First-principles data

Compound & Symmetry & Case & Method & Remark & Result \\
\hline
trigonal Pt$_5$SSe$_5$Te$_4$ & No. 156 & - & HSE06+D3(BJ) & - & density of states N(E) averaged over approximately E$_F$ ± 0.4 eV 0.251 states/eV per atom \\
orthorhombic Ag$_6$Cu$_5$Al & No. 38 & neutral Ag vacancy (VAg) (next to 6 Ag and 6 Cu), supercell of 36 atoms & r2SCAN+D3(BJ) & - & density of states N(E) averaged over approximately E$_F$ ± 0.4 eV 0.296 states/eV per atom \\
trigonal CaAu$_2$AgZn$_2$ & No. 164 & Ga replacing Zn (GaZn), site fraction 1/12 & GGA-PBEsol & - & density of states N(E) averaged over approximately E$_F$ ± 0.4 eV 0.351 states/eV per atom \\
Nb2Pd9Zn & P4/mmm & neutral Pd-on-Nb antisite, 24-atom cell & HSE & doubtful: the average over energy may be far from the value at the Fermi level itself, and can even change the other way & density of states N(E) averaged over approximately E$_F$ ± 0.4 eV 0.373 states/eV per atom \\
monoclinic Pt$_2$SnSb$_3$ & No. 6 & Pb replacing Sb (PbSb) (site 3 of 3), 16.7% Pb doping & r²SCAN & - & density of states N(E) averaged over approximately E$_F$ ± 0.4 eV 0.296 states/eV per atom \\
tetragonal Ca$_2$Pt$_4$AgGa$_3$ & No. 115 & Al replacing Ga (AlGa) (5-fold site), site fraction 1/12 & GGA-PBEsol & - & density of states N(E) averaged over approximately E$_F$ ± 0.4 eV 0.362 states/eV per atom \\
ThSi2-type YSi$_2$ & - & Gd replacing Y (GdY), site fraction 1/10 & HSE & - & density of states N(E) averaged over approximately E$_F$ ± 0.4 eV 0.364 states/eV per atom; spin polarization P close to the Fermi level 0.04 %; total spin magnetic moment of the cell 7.073 Bohr magnetons; highest spin moment of any atom 7.120 Bohr magnetons \\
orthorhombic ScPtGa & No. 62 & Ta replacing Sc (TaSc), site fraction 1/8 & r²SCAN & - & density of states N(E) averaged over approximately E$_F$ ± 0.4 eV 0.463 states/eV per atom \\
tetragonal Ti$_5$MoCo$_4$ & No. 123 & neutral Ti vacancy (VTi) (site 2 of 3), supercell of 40 atoms & r²SCAN & - & density of states N(E) averaged over approximately E$_F$ ± 0.4 eV 0.952 states/eV per atom \\
tetragonal Sc$_2$CuSe$_4$ & No. 141 & Br replacing Se (BrSe), site fraction 1/16 & DFT-LDA & - & density of states N(E) averaged over approximately E$_F$ ± 0.4 eV 0.431 states/eV per atom \\
rhombohedral LaNiCuGa & No. 160 & Pt replacing Ni (PtNi), site fraction 1/8 & r²SCAN & - & density of states N(E) averaged over approximately E$_F$ ± 0.4 eV 0.673 states/eV per atom \\
trigonal Sr$_3$Cu$_2$Zn$_2$As$_4$ & No. 164 & Hg replacing Cu (HgCu), site fraction 1/6 & HSE & - & density of states N(E) averaged over approximately E$_F$ ± 0.4 eV 0.131 states/eV per atom \\
monoclinic HfZr$_3$Se$_4$Te$_4$ & No. 8 & Sb replacing Te (SbTe) (site 4 of 4), 25% Sb doping & r2SCAN+SOC & - & density of states N(E) averaged over approximately E$_F$ ± 0.4 eV 0.286 states/eV per atom \\
trigonal Rb$_2$NbF$_6$ & No. 164 & O replacing F (OF), 5.56% O doping & r²SCAN & doubtful: the cells may differ in a second way, such as a distortion that only some of them made, so their differences needn't come from the stated change & density of states N(E) averaged over approximately E$_F$ ± 0.4 eV 0.023 states/eV per atom \\
trigonal TaMo$_4$CN$_4$ & No. 156 & neutral Mo vacancy (VMo) (site 4 of 4), supercell of 40 atoms & DFT-LDA & - & density of states N(E) averaged over approximately E$_F$ ± 0.4 eV 0.439 states/eV per atom \\
orthorhombic BaPd$_3$Ge & No. 74 & neutral Ge vacancy (VGe), supercell of 30 atoms & r²SCAN & - & density of states N(E) averaged over approximately E$_F$ ± 0.4 eV 0.357 states/eV per atom \\
triclinic AgHgF$_6$ & No. 2 & - & r2SCAN+SOC & - & density of states N(E) averaged over approximately E$_F$ ± 0.4 eV 0.229 states/eV per atom \\
tetragonal Ta$_2$VRh & No. 131 & Ti replacing Ta (Ti$_{Ta}$), site fraction 1/16 & r2SCAN+SOC & - & density of states N(E) averaged over approximately E$_F$ ± 0.4 eV 0.772 states/eV per atom \\
Mg2ScWO6 & R3 & Sr substituting for Mg (site 2 of 2), 1 in 8 & GGA-PBEsol & - & density of states N(E) averaged over approximately E$_F$ ± 0.4 eV 0.532 states/eV per atom \\
orthorhombic ZrZnInAl & No. 47 & Co replacing Zn (CoZn), site fraction 1/8 & DFT-LDA & - & density of states N(E) averaged over approximately E$_F$ ± 0.4 eV 0.364 states/eV per atom; spin polarization P close to the Fermi level -13.00 %; total spin magnetic moment of the cell 0.993 Bohr magnetons; highest spin moment of any atom 0.949 Bohr magnetons \\
trigonal Nb$_2$CSe$_2$ & No. 164 & neutral C self-interstitial (C$_{i}$), supercell of 35 atoms & rVV10 & - & density of states N(E) averaged over approximately E$_F$ ± 0.4 eV 0.291 states/eV per atom \\
orthorhombic Sc$_4$CBiPb & No. 63 & - & GGA-PBEsol & doubtful: it relaxed to a cell whose proportions differ from the given one's by over 8% & density of states N(E) averaged over approximately E$_F$ ± 0.4 eV 0.604 states/eV per atom; alloy formation enthalpy from the I4/mmm parent compounds Sc$_4$CPb$_2$ and Sc$_4$CBi$_2$ -7.778 meV per atom \\
Mn5FeCo6 & Cmmm & - & GGA-PBEsol & - & density of states N(E) averaged over approximately E$_F$ ± 0.4 eV 0.852 states/eV per atom; spin polarization P close to the Fermi level 62.92 %; highest spin moment of any atom 2.778 Bohr magnetons \\
Ni5SbGe2S8 & P1 & close pair & DFT-LDA & - & density of states N(E) averaged over approximately E$_F$ ± 0.4 eV 0.651 states/eV per atom \\